DFT results

* the reaction Ti(C2H5)CpCl2* → Ti(C2H4)CpCl2* + H* on Al-terminated Al3Ti(110): optB88-vdW//rev-vdW-DF2 (remark: this method puts whole depositions too far uphill; a bond is so stretched that an adsorbate may be little more than its pieces) reaction energy with each species adsorbed separately 0.47 eV
* loss of one H atom from adsorbed AlH$_3$Cl to the Ru(0001) surface, leaving AlH$_2$Cl* and H*: optB88-vdW//rev-vdW-DF2 (remark: this method puts whole depositions too far uphill) reaction energy with each species adsorbed separately 0.01 eV
* hydroxylated monoclinic ZrO2(-111), with 4.5 bridging OH per nm², O atom (bonded to Ru; accepting an H bond from O; one of 2 alike) of intact adsorbed RuO4, coverage 0.75 per nm²: HSE06 ΔSCF on r2SCAN+rVV10 geometries (remark: not checked against measurements; a bond of the surface opens; less sure, as electrons probably drifted into a level that the hole pulls down) O 1s binding energy shift relative to O bonded to Ru in gas-phase RuO$_4$ -3.48 eV
* the second intermediate in the aqueous cleavage of the Si-N bond of Si(NHSiH3)2F-NHSiH3 (a cluster model of silicon nitride) by water (helped by NH3), 3 further explicit waters, etchant at 1 mol/L, associative path; at this point: adduct: B3LYP-D4/C-PCM Si–N(leaving group) distance 2.023 angstrom, new Si–O bond length 1.667 angstrom, entering group–reaction centre–leaving group bond angle 86 degrees
* pair of neutral Mn and Xe atoms in vacuum, unrestricted formalism, lowest electronic state obtained: scalar-relativistic r2SCAN S² expectation value at an internuclear distance of 2.2 Å 8.80, S² expectation value at an internuclear distance of 2.4 Å 8.80, S² expectation value at an internuclear distance of 2.6 Å 8.80, S² expectation value at an internuclear distance of 2.8 Å 8.79, S² expectation value at an internuclear distance of 3 Å 8.79, S² expectation value at an internuclear distance of 3.25 Å 8.78
* clean Cu(111), bis(ethylcyclopentadienyl)ruthenium adsorbed on a full inhibitor layer of benzotriazole (bound by benzotriazole → C6H4N3* + ½ H2; 4.7 per nm²), surface cell area 1.48 nm²: transition-state theory on optB88-vdW//r2SCAN+rVV10 (remark: not checked against measurements; with estimated vibrations) log10 of the rate coefficient for molecular desorption in s⁻¹ at 150 °C 10.6, log10 of the rate coefficient for molecular desorption in s⁻¹ at 250 °C 12.0, log10 of the rate coefficient for molecular desorption in s⁻¹ at 350 °C 13.0
* aqueous-phase Si–N bond breaking by H3PO4 in silicon nitride modeled by the Si(NH2)3-NHSi(OH)3 cluster, 3 further explicit waters, etchant at 1 mol/L, associative path: r2SCAN-D4/SMD//B3LYP-D4 (remark: this method missed its lab check) TS4 Gibbs energy ΔG referenced to the separate reactants at 25 °C (Si–N bond rupture) -42.8 kJ mol⁻¹, relative Gibbs energy of the post-reaction complex (25 °C, separated reactants as zero) -63.6 kJ mol⁻¹
* bare α-Al2O3(0001), surface Al atom (bonded to 6 O; 0.7 Å below the adsorbate-free surface's top heavy atom) beside reacted SiH3Cl (split into SiH3 (on O) and Cl (on Al)), coverage 0.73 per nm²: PBEsol ΔSCF on r2SCAN+rVV10 geometries (remark: its lab check passed, but had no case like this; its calibration, in a metal, may not carry over; other products may be lower) Al 2p3/2 XPS binding energy referred to the vacuum level of the surface before adsorption and calibrated to a single measured peak 78.55 eV
* C$_6$H$_6$ on Si-precovered (18.4 nm⁻²), Si-terminated C54-TiSi$_2$(111), supercell area of 1.36 nm²: r2SCAN+rVV10//rev-vdW-DF2 (remark: the same calculation in rev-vdW-DF2 missed its lab check on clean surfaces; the surface itself rearranges; the layer rearranges into a lower form than its reference; an adsorbed state may be short-lived; the layer is metastable) adsorption energy ΔE$_{ads}$ (exothermic negative) -0.81 eV
* InGaZnO$_4$ in the amorphous phase, O atom (bonded to 1 In, 1 Ga and 2 Zn; 2.98 Å from the defect) at an O vacancy holding one H (charge +1; as H on metal; the missing O was bonded to 1 In and 3 Zn; nearest metals Zn at 1.8 Å, Zn at 2.0 Å, In at 2.2 Å, Zn at 2.6 Å and Ga at 3.3 Å): DFT-r2SCAN (remark: such values missed their lab check; a learned potential made the glass) electric quadrupole coupling constant C_Q of the O-17 nucleus 3.47 MHz, η$_Q$ 0.11
* substitutional F at the O site in a-InGaZnO with In:Ga:Zn = 1:3:2, O site, d(Ga–O) = 1.85, 1.87, 1.89 Å in the defect-free cell, E$_F$ = E$_{CBM}$, chemical potentials from ½F$_2$ and ½O$_2$: DFT-HSE06 (remark: a learned potential made the glass; not checked against measurements; one site in one model; the ion has left its site, so it's more like an interstitial near a neutral vacancy) formation energy of the defect in the -1 charge state 1.10 eV
* gas-phase reaction Fe(CO)5 → Fe(CO)4 + CO: PBE0-D3(BJ) Fe-C bond distance to the departing ligand in the reactant complex 1.794 angstrom, overall Wiberg-Mayer bond order between the leaving ligand and the rest of the complex 0.77, relaxed force constant of the dissociating bond 293 N/m, net charge on the dissociating ligand in the undissociated reactant from Bader analysis -0.11 e, electronic dissociation energy to unrelaxed fragments 243 kJ mol⁻¹
* freestanding HfO$_2$ membrane with (001) faces and 6 cation layers, derived from the monoclinic P21/c polymorph, under +1.5% biaxial strain, clean surfaces: one-shot HSE06 on r2SCAN+rVV10 orbitals and geometries (remark: not checked against measurements; the k-mesh can miss a band edge) IP (average of both sides) 8.02 eV, E$_{ea}$ averaged over the two sides 2.67 eV, computed VBM–CBM gap (counting any surface states) 5.36 eV
* bixbyite indium oxide, calcium dopant on an indium site (Ca$_\text{In}$), charge +1, spin 1, on the In site with 6 O at a mean 2.18 Å, about Ci symmetry, nucleus: In with 6 O at 2.12 to 2.32 Å, 4.81 Å from the atom with the most spin, mean of 2 alike: DD-PBE0 on HSE06 geometries (remark: a lower, rearranged state exists) quadrupolar coupling constant C$_Q$ of ¹¹⁵In -91.8 MHz, ∫(ρ↑ − ρ↓) dV over the atom's Voronoi cell 0.000 electrons
* a 4-atom Ir cluster on Pt(111), lowest form found, unreacted with the surface: DFT-PBEsol (remark: the same calculation in r2SCAN+rVV10 missed its lab check) energy per atom to break the cluster up completely into isolated adatoms on the surface 1.07 eV, energy required to detach a single atom from the cluster onto the bare surface as an isolated adatom 1.56 eV, formation energy per atom relative to the bulk metal 1.73 eV, cohesive energy per atom of the adsorbed cluster, including its bonding to the surface, vs. free atoms (positive = bound) 6.65 eV, dissociation energy into adsorbed 2-atom and 2-atom clusters 1.85 eV
* CH3 adsorbed on Al/Ni-terminated NiAl(110): rev-vdW-DF2 (remark: this method missed its lab check) adsorption energy ΔE$_{ads}$ (exothermic negative) -1.69 eV, formation energy relative to CH$_4$(g) and H$_2$(g) 0.77 eV
* V_O in a-In-Ga-Zn-O (In:Ga:Zn = 5:1:6), N = 162 atoms, sample 7: DD-PBE0 + transition-state theory with r2SCAN prefactors (remark: a learned potential made the glass; not checked against measurements; the highest saddle's energy is only estimated; corrected for the glass's own relaxation) log10(D [cm²/s]) (q = +2, T = 100 °C) -19.1, log10(D [cm²/s]) (q = +2, T = 200 °C) -15.3, log10(D [cm²/s]) (q = +2, T = 300 °C) -12.9, log10(D [cm²/s]) (q = +2, T = 400 °C) -11.2
* model native oxide of W: a-WO$_3$, 4.1 OH nm⁻², reaction O-H* + MoO2(acac)2 → O-MoO(OH)(acac)2* (MoO2(acac)2 = bis(acetylacetonato)dioxomolybdenum), surface cell area 1.46 nm²: ωB97M-V//r2SCAN+rVV10 (remark: not checked against measurements; one patch of a glass that a learned potential made) reaction energy from the separated reactants to the adsorbed products -0.68 eV
* hafnon (hafnium silicate), vacancy–vacancy defect pair (V$_\text{Si}$–V$_\text{O}$), charge -3, spin 1/2, about Cs symmetry, nucleus: Hf with 7 O at 2.12 to 2.27 Å, with the most spin: DFT-HSE06 ∫(ρ↑ − ρ↓) dV over the atom's Voronoi cell 0.459 electrons, atomic s spin population ρ$_s$ (PAW sphere) 0.009 electrons, p-projected spin magnetization within the atom's PAW sphere 0.011 electrons, d contribution to the site's PAW-sphere spin magnetisation 0.248 electrons
* an extra Na atom in porous organosilicate glass (SiCOH) with two methyl groups to three Si, charge 0, mean over cells' lowest sites: DFT-r2SCAN (remark: this method missed its lab check; the glass is a bond-switching model) d$_{min}$(Na–X), X = any neighbouring atom 2.51 angstrom
* Pca2₁ Hf$_{0.5}$Zr$_{0.5}$O$_2$ with La on 6.25% and P on 6.25% of the cation sites, unstressed, disorder represented by a single Hf$_{14}$Zr$_{14}$La$_2$P$_2$O$_{64}$ quasirandom cell: DFT-HSE06 (remark: not checked against measurements; the polar phase is strongly distorted; a more distorted form of the stress-free polar phase is lower) average ion-clamped dielectric constant ε$_∞$ 4.38
* [Ti(CH$_3$O$_3$S)(OH)$_3$(H$_2$O)$_2$] dissolved in water, distorted octahedral, singlet, ligand bound by 1 sulfuryl O; ligand, in any protonation state: methanesulfonate: ωB97M-V/SMD//B3LYP-D4 with no outer waters Wiberg bond order from Ti to the ligand's sulfuryl O 0.37, minimum titanium–hydroxide Wiberg bond index 0.96, highest WBI among the Ti–OH bonds 1.03, lowest Ti–OH2 Wiberg bond index 0.25, max. WBI(Ti–OH2) 0.27
* gaseous MoCp2(OH)2, name: bis(cyclopentadienyl)dihydroxomolybdenum: PBE0-D3(BJ)//ωB97X-D3(BJ) (remark: not checked against measurements) vertical ionisation energy (VIE) 6.39 eV, adiabatic ionization energy 6.05 eV
* dissociative ionization of gaseous IrBr(CO)$_3$ into Ir(CO)$_3$ + Br⁺ + 2 e⁻ by electron impact: ωB97M-V//ωB97X-D3(BJ) (remark: not checked against measurements) thermochemical threshold E$_{th}$(0 K) 15.20 eV
* alpha-quartz SiO2 (P3221), C on Si's site, charge +1, spin 1/2, about C1 symmetry, nucleus: Si with 4 O at 1.61 to 1.62 Å, 4.15 Å from the atom with the most spin: DFT-HSE06 ∫(ρ↑ − ρ↓) dV over the atom's Voronoi cell 0.000 electrons
* a proton bound to O at the 180° domain wall on (010) in polar orthorhombic (Pca21) HfO2, with the tetragonal pattern reversed and the polar layers in register, which is locally Pbca, charge +1, defect at (0.25, 0.75, 0.25) of the non-polar parent's cell, 3-fold O site, one defect per 53 Å² of wall, wall moving with oxygen staying in its cation tetrahedron: HSE06 on r2SCAN+rVV10 geometries (remark: not checked against measurements) E$_b$ of the pristine domain wall (same wall area) 1.934 eV
* α-germanium telluride (R3m), copper interstitial (Cu$_\text{i}$): DFT-HSE06 minimum Cu–Ge interatomic distance in charge state +1 2.40 angstrom
* one Cu atom replacing one Si atom 2.7 Å under the Si-terminated (011) face of IrSi, indexed with b < a < c: BEEF-vdW on rescaled rev-vdW-DF2 geometries (remark: the same calculation in rev-vdW-DF2 missed its lab check on pure metals) substitution energy E$_{sub}$ (Cu on the Si site, elemental solid reference states) 2.63 eV, energy of the impurity at this site relative to the same kind of site 4.5 Å deep (negative means more stable here) 0.12 eV
* gas-phase dissociative ionization e⁻ + AcOnBu → CH3CH2CH2CH2OCO + CH3⁺ + 2 e⁻, parent molecule: butyl acetate: ωB97M-V//ωB97X-D3(BJ) thermochemical threshold E$_{th}$(0 K) 13.78 eV
* substitutional Ti on an Zn site with added H near the amorphous HfO$_2$/amorphous InGaZn$_4$O$_7$ interface, 2.0 Å deep in a-InGaZn$_4$O$_7$, measured from interface 1: DFT-HSE06 (remark: one site in one model) total spin magnetization in charge state +3 0.00 μB
* the third intermediate in the aqueous cleavage of the Y-O bond of Y(OH)F(H2O)-OY(OH)2(H2O) (a cluster model of Y2O3) by H3PO4, 3 further explicit waters, etchant at 1 mol/L, a path on which the metal first binds the new group; at this point: with the bond whole and a new group other than water on the metal: B3LYP-D4/C-PCM Y–O(leaving group) distance 2.564 angstrom
* Ni(111) + 6.4 S/nm² (adsorbed on the bare surface), 0.62 nm² supercell: r2SCAN+rVV10 (remark: from a provisional projection; its electronic state is in doubt) avg. ICOHP (Ni–Ni back bonds, intact), before modification, surface Ni binding 1 added S -1.09 eV, avg. ICOHP (Ni–Ni back bonds, intact), after modification, surface Ni bound to 1 added S -0.97 eV